crystal & space group & case & functional & lattice thermal conductivity within one 100 nm grain (a) [W/(m K)] & lattice thermal conductivity within one 100 nm grain (b) [W/(m K)] & lattice thermal conductivity within one 100 nm grain (c) [W/(m K)] \\
\hline
FeCr$_{2}$SeS$_{3}$ & Cm & at a temperature of 300 K & r2SCAN & 1.5 & 3.2 & 2.2 \\
BaSrMgBi2 & Cmc21 & at 300 K & r²SCAN+rVV10 & 1.6 & 0.90 & 0.94 \\